r2SCAN+rVV10 run on Pt2IrO6 (C2/m, No. 12), at 300 K finished: cubic anharmonic force as a percentage of the harmonic force at classical thermal displacements = 12, percent of heat-carrying phonon scattering due to four-phonon processes = 6, percentage contribution of tunneling to thermal conductivity = 0.00
r2SCAN+U run on MgCo2V2O8 (C2/m, No. 12), at 600 K finished: cubic anharmonic force as a percentage of the harmonic force at classical thermal displacements = 21, percent of heat-carrying phonon scattering due to four-phonon processes = 9, percentage contribution of tunneling to thermal conductivity = 16
r2SCAN+rVV10 run on In2SnTe (I-42d), at 300 K finished: cubic anharmonic force as a percentage of the harmonic force at classical thermal displacements = 21, percent of heat-carrying phonon scattering due to four-phonon processes = 22, percentage contribution of tunneling to thermal conductivity = 2
r2SCAN+rVV10 run on Ba2SrBi2 (Cmc21), at 600 K finished: cubic anharmonic force as a percentage of the harmonic force at classical thermal displacements = 28, percent of heat-carrying phonon scattering due to four-phonon processes = 15, percentage contribution of tunneling to thermal conductivity = 30
r2SCAN run on LaMg2H7 (P41212, No. 92), at 300 K finished: cubic anharmonic force as a percentage of the harmonic force at classical thermal displacements = 19, percent of heat-carrying phonon scattering due to four-phonon processes = 4, percentage contribution of tunneling to thermal conductivity = 9
r2SCAN run on double perovskite Sr2YOsO6, at 300 K finished: cubic anharmonic force as a percentage of the harmonic force at classical thermal displacements = 15, percent of heat-carrying phonon scattering due to four-phonon processes = 10, percentage contribution of tunneling to thermal conductivity = 10
r2SCAN run on Gd3ZnAlS7 (P63), at 600 K finished: cubic anharmonic force as a percentage of the harmonic force at classical thermal displacements = 25, percent of heat-carrying phonon scattering due to four-phonon processes = 14, percentage contribution of tunneling to thermal conductivity = 32
r2SCAN run on half-Heusler ScNiBi, at 300 K finished: cubic anharmonic force as a percentage of the harmonic force at classical thermal displacements = 15, percent of heat-carrying phonon scattering due to four-phonon processes = 6, percentage contribution of tunneling to thermal conductivity = 0.00
r2SCAN run on SrPd(SeO3)2 (C2/c, No. 15), at 600 K finished: cubic anharmonic force as a percentage of the harmonic force at classical thermal displacements = 24, percent of heat-carrying phonon scattering due to four-phonon processes = 25, percentage contribution of tunneling to thermal conductivity = 30
r2SCAN run on Sm3MnGaS7 (P63, No. 173), at 300 K finished: cubic anharmonic force as a percentage of the harmonic force at classical thermal displacements = 18, percent of heat-carrying phonon scattering due to four-phonon processes = 4, percentage contribution of tunneling to thermal conductivity = 12
r2SCAN run on Mg2AlTaN4 (Pmn21), at 300 K finished: cubic anharmonic force as a percentage of the harmonic force at classical thermal displacements = 14, percent of heat-carrying phonon scattering due to four-phonon processes = 2, percentage contribution of tunneling to thermal conductivity = 0.00
r2SCAN run on alpha-Hf2O(PO4)2 (C2/m), at 300 K finished: cubic anharmonic force as a percentage of the harmonic force at classical thermal displacements = 13, percent of heat-carrying phonon scattering due to four-phonon processes = 15, percentage contribution of tunneling to thermal conductivity = 5
r2SCAN+rVV10 run on GaRhSe3 (Pnma), at 300 K finished: cubic anharmonic force as a percentage of the harmonic force at classical thermal displacements = 16, percent of heat-carrying phonon scattering due to four-phonon processes = 5, percentage contribution of tunneling to thermal conductivity = 1
r2SCAN+U run on garnet-type Na3Li3Cr2F12, at 300 K finished: cubic anharmonic force as a percentage of the harmonic force at classical thermal displacements = 20, percent of heat-carrying phonon scattering due to four-phonon processes = 12, percentage contribution of tunneling to thermal conductivity = 43
r2SCAN+rVV10 run on MgPSeS2 (C2/m, No. 12), at 300 K finished: cubic anharmonic force as a percentage of the harmonic force at classical thermal displacements = 16, percent of heat-carrying phonon scattering due to four-phonon processes = 6, percentage contribution of tunneling to thermal conductivity = 2
r2SCAN run on Ba4ZrO6 (R-3c), at 600 K finished: cubic anharmonic force as a percentage of the harmonic force at classical thermal displacements = 23, percent of heat-carrying phonon scattering due to four-phonon processes = 18, percentage contribution of tunneling to thermal conductivity = 40
r2SCAN+rVV10 run on CrTeS (P3m1), at 600 K finished: cubic anharmonic force as a percentage of the harmonic force at classical thermal displacements = 28, percent of heat-carrying phonon scattering due to four-phonon processes = 12, percentage contribution of tunneling to thermal conductivity = 4
r2SCAN run on CaAl9ZrO15(BO3) (P63/m, No. 176), at 300 K finished: cubic anharmonic force as a percentage of the harmonic force at classical thermal displacements = 11, percent of heat-carrying phonon scattering due to four-phonon processes = 4, percentage contribution of tunneling to thermal conductivity = 16
r2SCAN run on D022 VNi3, at 600 K finished: cubic anharmonic force as a percentage of the harmonic force at classical thermal displacements = 20, percent of heat-carrying phonon scattering due to four-phonon processes = 24, percentage contribution of tunneling to thermal conductivity = 3
r2SCAN run on SrLaON (R3m), at 600 K finished: cubic anharmonic force as a percentage of the harmonic force at classical thermal displacements = 21, percent of heat-carrying phonon scattering due to four-phonon processes = 18, percentage contribution of tunneling to thermal conductivity = 12
r2SCAN+U run on NaHoNiWO6 (P21, No. 4), at 600 K finished: cubic anharmonic force as a percentage of the harmonic force at classical thermal displacements = 22, percent of heat-carrying phonon scattering due to four-phonon processes = 9, percentage contribution of tunneling to thermal conductivity = 26
r2SCAN+rVV10 run on PtSnSe4 (C2/m, No. 12), at 300 K finished: cubic anharmonic force as a percentage of the harmonic force at classical thermal displacements = 15, percent of heat-carrying phonon scattering due to four-phonon processes = 4, percentage contribution of tunneling to thermal conductivity = 0.00
r2SCAN run on MnCoGe (Pnma), at 600 K finished: cubic anharmonic force as a percentage of the harmonic force at classical thermal displacements = 25, percent of heat-carrying phonon scattering due to four-phonon processes = 11, percentage contribution of tunneling to thermal conductivity = 12
r2SCAN+rVV10 run on MnP2S6 (C2, No. 5), at 300 K finished: cubic anharmonic force as a percentage of the harmonic force at classical thermal displacements = 16, percent of heat-carrying phonon scattering due to four-phonon processes = 6, percentage contribution of tunneling to thermal conductivity = 1